DFT results

We ran HSE06@PBE on ordered Mg0.5Zn0.5Se (P3m1, No. 156) (biaxial ε_∥ = -1%, (0001) plane) and found that its computed smallest direct gap is 2.679 eV. We ran revPBE on RhTe2 (Pa-3, No. 205) and found that its density of states within about 0.4 eV of the Fermi level is 0.614 states/eV per atom. When hexagonal InGaO3 (-0.8% axial strain in the [0001] direction) is calculated with SCAN, the computed band gap is 2.09 eV. In the lab, unstrained InGaO3 (β-Ga2O3 type, C2/m) shows a band gap of 3.3 eV (approximate). We ran HSE06@PBE on 3C-SiC (-1% axial strain in the [001] direction) and found that its computed band gap is 2.12 eV. Measurements on unstrained SiC (3C, F-43m) find a band gap of 2.36 eV (approximate).